r2SCAN on HSE06 geometries predicts that the O(N)–Si(B) pair in h-BN (space group P6₃/mmc) (at the measured lattice, charge -1, spin 1/2, about C1 symmetry, nucleus: B with 3 N at 1.52 to 1.53 Å, 2.16 Å from the atom with the most spin) (remark: this charge is never the stable one; in a test radical the isotropic part was over 25% off the all-electron value) has an a_iso(¹¹B) of 72.5 MHz and an A_dip(¹¹B) (A∥ = A_iso + 2A_dip) of 8.93 MHz.